Simulation summary

4H-SiC [P63mc], N on C's site next to a vacancy of Si, on the hexagonal site of C and the quasi-cubic site of Si, net spin 1 μB at charge 0 and 2 μB at charge -1 by HISS + one-dimensional multiphonon theory with HSE06 coupling (remark: may be a broken-symmetry spin state; other routes probably dominate; depends on where the coupling is taken; such values missed their lab check badly, and real capture can be far faster) -> hole capture cross section by direct multiphonon emission at room temperature for the defect in charge state -1 1.2e-22 cm²
bixbyite In2O3 [Ia-3], Au on In's site, on the In site with 6 O neighbours at a mean 2.19 Å, net spin 1 μB at charge +1 and 0 μB at charge 0, in a metastable form at charge +1 by HSE06 + one-dimensional multiphonon theory (remark: one charge is never the lowest (negative U); other routes probably dominate; such values missed their lab check badly, and real capture can be far faster) -> direct multiphonon electron capture cross-section at room temperature, charge state +1 4.8e-15 cm², direct multiphonon electron capture cross-section at 150 K, charge state +1 6.6e-15 cm², direct multiphonon electron capture cross-section at 450 K, charge state +1 3.9e-15 cm², direct multiphonon electron capture coefficient at room temperature for the defect in charge state +1 1.2e-07 cm³/s, thermal activation energy of σ$_{n}$ near 300 K, electron capture at q = +1 -0.01 eV
α-aluminum oxide [R$\bar{3}$c], tantalum at an interstitial site, total magnetic moment 2 μB for q = +1 and 1 μB for q = 0 by r2SCAN + one-dimensional multiphonon theory with HSE06 coupling (remark: other routes probably dominate; such values missed their lab check badly, and real capture can be far faster) -> direct multiphonon electron capture cross-section at room temperature, charge state +1 1.5e-15 cm²
monoclinic hafnia [P2$_{1}$/c], pair made of barium incorporated on the hafnium sublattice and fluorine incorporated on the oxygen sublattice, O site in a shell of 3 Hf, mean radius 2.08 Å, charge states +1 and 0 with net moments of 0 μB and 1 μB respectively by HSE06 + one-dimensional multiphonon theory (remark: one charge is never the lowest (negative U); the host also self-traps holes; such values missed their lab check badly, and real capture can be far faster) -> hole capture cross section by direct multiphonon emission at room temperature for the defect in charge state 0 1.8e-18 cm², hole capture cross section by direct multiphonon emission at 150 K for the defect in charge state 0 7.8e-20 cm², hole capture cross section by direct multiphonon emission at 450 K for the defect in charge state 0 7.6e-18 cm², nonradiative hole capture coefficient at room temperature, direct multiphonon emission, for a centre initially in charge state 0 1.2e-11 cm³/s, apparent activation energy E$_{σ}$ for hole capture at charge 0, from the cross-section near 300 K 0.11 eV
β-Si3N4 [P63/m], B on Si's site next to O on N's site, on the N site with 3 Si neighbours at a mean 1.74 Å, net spin 1 μB at charge -1 and 0 μB at charge -2, in a metastable form at charge -2 by HISS + one-dimensional multiphonon theory with HSE06 coupling (remark: one charge is never the lowest (negative U); the pair isn't bound at some charges; such values missed their lab check badly, and real capture can be far faster) -> direct multiphonon electron capture cross-section at room temperature, charge state -1 6.4e-19 cm²
wurtzite GaN [P63mc], Cd on Ga's site next to Zn on Ga's site, net spin 1 μB at charge -1 and 0 μB at charge -2, in a metastable form at charge -2 by HSE06 + one-dimensional multiphonon theory (remark: the pair isn't bound at some charges; from an extrapolated curve; other routes probably dominate; such values missed their lab check badly, and real capture can be far faster) -> hole capture cross section by direct multiphonon emission at room temperature for the defect in charge state -2 5e-17 cm², hole capture cross section by direct multiphonon emission at 150 K for the defect in charge state -2 5e-17 cm², hole capture cross section by direct multiphonon emission at 450 K for the defect in charge state -2 8.5e-17 cm², nonradiative hole capture coefficient at room temperature, direct multiphonon emission, for a centre initially in charge state -2 5e-10 cm³/s, apparent activation energy E$_{σ}$ for hole capture at charge -2, from the cross-section near 300 K 0.02 eV
IGZO (InGaZnO$_{4}$) [P2/m], pair made of silicon incorporated on the gallium sublattice and the gallium vacancy, ordered-cation model, N↑ − N↓ equivalent to 1 μB at q = +1 and 0 μB at q = 0 by HSE06 + one-dimensional multiphonon theory (remark: one charge is never the lowest (negative U); the carrier changes its orbital on the way; from an extrapolated curve; such values missed their lab check badly, and real capture can be far faster) -> hole capture cross section by direct multiphonon emission at room temperature for the defect in charge state 0 3.6e-15 cm², hole capture cross section by direct multiphonon emission at 150 K for the defect in charge state 0 5.5e-15 cm², hole capture cross section by direct multiphonon emission at 450 K for the defect in charge state 0 2.7e-15 cm², nonradiative hole capture coefficient at room temperature, direct multiphonon emission, for a centre initially in charge state 0 2.9e-08 cm³/s, apparent activation energy E$_{σ}$ for hole capture at charge 0, from the cross-section near 300 K -0.02 eV
HZO (HfZrO$_{4}$) [Pc], native oxygen interstitial, μ$_{tot}$(q = +2) = 0 μB, μ$_{tot}$(q = +1) = 1 μB, q = +2 in a metastable atomic configuration by HISS + one-dimensional multiphonon theory with HSE06 coupling (remark: a lower electronic state was found; one charge is never the lowest (negative U); one vibration describes it poorly; from an extrapolated curve; such values missed their lab check badly, and real capture can be far faster) -> direct multiphonon electron capture cross-section at room temperature, charge state +2 1.3e-14 cm²
zinc(II) oxide (ZnO), antimony incorporated on the zinc sublattice, total magnetic moment 1 μB for q = +2 and 0 μB for q = +1 by DD-r2SCAN + one-dimensional multiphonon theory with HSE06 coupling (remark: one charge is never the lowest (negative U); such values missed their lab check badly, and real capture can be far faster) -> direct multiphonon electron capture cross-section at room temperature, charge state +2 1.8e-14 cm², hole capture cross section by direct multiphonon emission at room temperature for the defect in charge state +1 1.7e-22 cm²
rutile TiO2 [P42/mnm], Os on Ti's site, net spin 2 μB at charge +2 and 3 μB at charge +1 by HISS + one-dimensional multiphonon theory with HSE06 coupling (remark: the carrier changes its orbital on the way; depends on the cell's size; the host also self-traps holes; from an extrapolated curve; depends on where the coupling is taken; such values missed their lab check badly, and real capture can be far faster) -> hole capture cross section by direct multiphonon emission at room temperature for the defect in charge state +1 1.2e-17 cm²